1. sulphur (S) [#152], +2.4% isotropic strain within the (11$\bar{2}$0) plane: r²SCAN+D4 strain energy per atom 6.281 meV/atom, average in-plane stress (tensile positive) 1.635 GPa
2. FePtNi6 [Cmcm], -0.75% biaxial strain in the (010) plane: EAM (force field) strain energy per atom 1.336 meV/atom, average in-plane stress (tensile positive) -2.580 GPa
3. beryllium aluminum oxide (BeAl$_{2}$O$_{4}$) [#62], [001], [100] shear strain component = +2.25%: SevenNet-0 (machine-learned potential) strain energy per atom 1.664 meV/atom, σ$_{shear}$ 2.833 GPa
4. ordered HgSe$_{0.25}$Te$_{0.75}$ [#160], uniaxial strain ε = +1% along [0001]: PBE strain energy per atom 0.525 meV/atom, uniaxial stress σ (positive in tension) 0.495 GPa
5. SnSiC2 [P63mc], -1.5% uniaxial strain along [0001]: B3LYP (remark: doubtful: it includes the strain energy of another functional's geometry) strain energy per atom 4.263 meV/atom
6. VS2 [P-3m1], +1.2% biaxial strain in the (0001) plane: LDA (remark: doubtful: it includes the strain energy of another functional's geometry) strain energy per atom 9.081 meV/atom
7. Sc2In2AlGaN6 [Pm], +0.5% biaxial strain in the (010) plane: PBE strain energy per atom 0.639 meV/atom, average in-plane stress (tensile positive) 2.007 GPa
8. ordered GeSe$_{0.5}$Te$_{0.5}$ [#11], [010], [100] shear strain component = +2.4%: r²SCAN+rVV10 strain energy per atom 2.406 meV/atom, σ$_{shear}$ 1.242 GPa
9. Cd1 S1 Se1 Zn1 [#156], -0.5% isotropic strain within the (0001) plane: PBE strain energy per atom 0.516 meV/atom, average in-plane stress (tensile positive) -0.506 GPa
10. Al5 Ta3 [#47], -1.2% isotropic strain within the (010) plane: MACE-MPA-0 (machine-learned potential) strain energy per atom 3.399 meV/atom, average in-plane stress (tensile positive) -2.913 GPa
11. Ca1 Mo1 O6 Ti1 [#149], uniaxial strain ε = -2% along [0001]: PBE strain energy per atom 1.458 meV/atom, uniaxial stress σ (positive in tension) -1.814 GPa
12. stannite-type Cu$_{2}$CdSnTe$_{4}$, biaxially strained by +2.4% in the (001) plane, cell otherwise fixed: PBEsol strain energy per atom 10.58 meV/atom, average in-plane stress (tensile positive) 2.375 GPa
13. ScInN2 [C2/m], +1.5% biaxial strain in the (001) plane: PBEsol strain energy per atom 5.341 meV/atom, average in-plane stress (tensile positive) 4.798 GPa
14. LaNbO4 [I41/a], +1.5% shear strain between [110] and [001]: CHGNet 0.3.0 (machine-learned potential) strain energy per atom -0.106 meV/atom, σ$_{shear}$ 0.072 GPa
15. rock-salt tin(II) selenide, uniaxial [001] strain of +1.5%, laterally clamped: PBE strain energy per atom 2.244 meV/atom, uniaxial stress σ (positive in tension) 1.671 GPa
16. Sb2 Se2 Te1 [#160], -1% isotropic strain within the (0001) plane: PET-MAD-S 1.6+D3(BJ) (machine-learned potential) strain energy per atom 1.297 meV/atom, average in-plane stress (tensile positive) -0.728 GPa
17. B3 Fe2 Ni1 [#63], -1.5% isotropic strain within the (001) plane: MACE-MPA-0 (machine-learned potential) strain energy per atom 3.203 meV/atom, average in-plane stress (tensile positive) -4.429 GPa
18. Ga [Cmce], -1% uniaxial strain along [010]: PET-OMat-S (machine-learned potential) strain energy per atom 0.499 meV/atom, uniaxial stress σ (positive in tension) -0.760 GPa
19. brownmillerite barium indium oxide, uniaxial strain ε = -2% along [100]: PBEsol strain energy per atom 1.962 meV/atom, uniaxial stress σ (positive in tension) -1.774 GPa
20. Cu4 Ga1 In3 O8 [#10], uniaxial [100] strain of +3%, laterally clamped: PET-OMAD-S (machine-learned potential) strain energy per atom 6.499 meV/atom, uniaxial stress σ (positive in tension) 5.191 GPa
21. Cu2InGaO4 [P2/m], -1% uniaxial strain along [100]: PET-MAD-S 1.6 (machine-learned potential) strain energy per atom 0.656 meV/atom, uniaxial stress σ (positive in tension) -1.723 GPa
22. Cu2 Ge1 Te4 Zn1 [#82], +0.8% isotropic strain within the (001) plane: PBEsol strain energy per atom 0.765 meV/atom, average in-plane stress (tensile positive) 0.566 GPa
23. Cd6 S5 Te1 [#156], -1.5% isotropic strain within the (0001) plane: PBEsol strain energy per atom 3.953 meV/atom, average in-plane stress (tensile positive) -1.438 GPa
24. ordered Si$_{2.5}$Ge$_{0.5}$C$_{2}$ [#8], +0.8% isotropic strain within the (001) plane: PBEsol (remark: doubtful) strain energy per atom 1.227 meV/atom
25. wolframite nickel(II) tungstate, uniaxial strain ε = -1.2% along [100]: CHGNet 0.3.0 (machine-learned potential) strain energy per atom 0.492 meV/atom, uniaxial stress σ (positive in tension) -1.190 GPa
26. As1 Br1 Na4 [#139], -1% isotropic strain within the (001) plane: SCAN strain energy per atom 0.868 meV/atom, average in-plane stress (tensile positive) -0.487 GPa
27. vacancy-ordered double perovskite K2PtBr6 [Fm-3m], +3% biaxial strain in the (001) plane: LDA strain energy per atom 3.061 meV/atom, average in-plane stress (tensile positive) 0.519 GPa
28. WMoCuAl5 [P4/mmm], +0.8% biaxial strain in the (001) plane: PBE strain energy per atom 1.819 meV/atom
29. Bi3 Sb1 Te6, isolated sheet, in-plane ε$_{xx}$ = ε$_{yy}$ = -1.5%: MACE-MPA-0+D3(BJ) (machine-learned potential) strain energy per atom 3.303 meV/atom, mean in-plane 2D stress (positive = tensile) -1.116 N/m
30. lead ferrotantalate (Pb$_{2}$FeTaO$_{6}$) [#225], uniaxial strain ε = +3% along [111]: PBEsol (remark: not the ground state; doubtful: the cells may be in different spin or electronic states, so their differences needn't come from the stated change) strain energy per atom -1.057 meV/atom
31. Al1 F5 Ni1 [#12], +0.8% isotropic strain within the (001) plane: CHGNet 0.3.0 (machine-learned potential) strain energy per atom 1.005 meV/atom, average in-plane stress (tensile positive) 1.760 GPa
32. Al3 In2 N7 Sc2 [#160], -1% isotropic strain within the (0001) plane: CHGNet 0.3.0 (machine-learned potential) strain energy per atom 2.518 meV/atom, average in-plane stress (tensile positive) -3.718 GPa